DFT results

bare Ru(0001), reaction [C4H8S]H* + RuO4 → [C4H8S]ORuO2(OH)* at a full inhibitor layer of butanethiol (bound by BuSH → C4H9S* + ½ H2; 5.7 per nm²), 1.57 nm² cell; r2SCAN+rVV10; Bader atomic charge of the C atom taking part in the reaction, at the transition state: -0.06 e; Bader atomic charge of the H atom taking part in the reaction, at the transition state: 0.52 e
hydroxylated (101) surface of α-cristobalite SiO2, 4.9 OH nm⁻², all single silanols, reaction O-SiMe2(NMe2)* + H → O-SiMe2(NMeCH2)* + H2 (hydrogen abstraction by a radical; following O-H* + SiMe2(NMe2)2 → O-SiMe2(NMe2)* + HNMe2; the grafted Si is bonded to one O of the surface), in-plane supercell area 1.63 nm²; r2SCAN+rVV10; Bader atomic charge Q(C) of the reacting atom in the transition-state structure: 0.33 e